{"formula": "TiTa2C2", "sg": "C2/c", "xc": "DFT (r2SCAN)", "formation enthalpy [eV/atom]": -0.73}
{"formula": "cobalt gallium germanide Co5Ga4Ge", "sg": "P4/mmm, No. 123", "xc": "DFT (r2SCAN)", "formation enthalpy [eV/atom]": -0.13}
{"formula": "calcium molybdenum oxide Ca3Mo2O7", "sg": "Cc, No. 9", "xc": "r2SCAN+U", "formation enthalpy [eV/atom]": -2.74}
{"formula": "CH4", "sg": "I-43m", "xc": "r2SCAN+D4", "formation enthalpy [eV/atom]": -0.26}